[HSE06 on r²SCAN+rVV10 geometries] Al₀.₆₇Sc₀.₃₃N (wurtzite), B content 2.08% of cation sites, no applied stress, one quasirandom Al₃₁Sc₁₆BN₄₈ supercell, single-domain homogeneous reversal by way of the h-BN-type structure: calculated band gap (at the transition state) = 2.8 eV
[DFT (r2SCAN)] polar orthorhombic (Pca21) ZrO2 with Zn on 9.38% of the cation sites and compensating vacancies on 4.69% of the O sites, stress-free, one quasi-random Zr29Zn3O61 cell (remark: not checked against measurements): calculated band gap (counting any defect levels) = 4.0 eV
[HSE06 on r²SCAN+rVV10 geometries] wz-Zn₀.₆₇Mg₀.₃₃O with Ge and compensating vacancies on 2.08% and 2.08% of the cation lattice sites, respectively, no applied stress, one quasirandom Zn₃₀Mg₁₆GeO₄₈ supercell, single-domain homogeneous reversal by way of the h-BN-type structure: calculated band gap (at the transition state) = 3.1 eV
[r²SCAN+rVV10] AlN (wurtzite), Gd content 33.3% of cation sites, (0001) film, in-plane biaxial strain +2%, a single quasi-random Al₃₂Gd₁₆N₄₈ configuration (remark: the same calculation in HSE06 missed its lab check; 4f levels left out): calculated band gap (counting any defect levels) = 2.8 eV
[hybrid DFT (HSE06)] Ce-doped monoclinic Hf₀.₂₅Zr₀.₇₅O₂ (P21/c) with 3.12% of cation sites substituted, zero stress, one Zr₂₄Hf₇CeO₆₄ special quasirandom structure (SQS) (remark: not checked against measurements): calculated band gap (counting any defect levels) = 4.2 eV
[DD-PBE0 on r²SCAN+rVV10 geometries] Ba-doped SrHfO₃ perovskite (6 Ba replacing Sr per 8 f.u.), one special quasirandom structure, stress-free, space group P2/m (remark: not checked against measurements; its symmetry isn't settled): calculated band gap = 5.7 eV
[HSE06 on r²SCAN+rVV10 geometries] a parallel bilayer of H-MoTe2 in AbA BcB stacking, at +1% biaxial strain, sites lettered from the bottom, anions in capitals (remark: not checked against measurements): calculated band gap = 1.3 eV
[r²SCAN+rVV10] ZrO₂ in the tetragonal P42/nmc structure with Mg replacing 6.25% of the cations, charge-balanced by vacancies on 3.12% of the O sites, ε_xx = ε_yy = -2% referred to the polar phase's (111) plane, this phase's own lowest-energy orientation, one SQS realization, Zr₃₀Mg₂O₆₂ (remark: not checked against measurements): calculated band gap (counting any defect levels) = 4.5 eV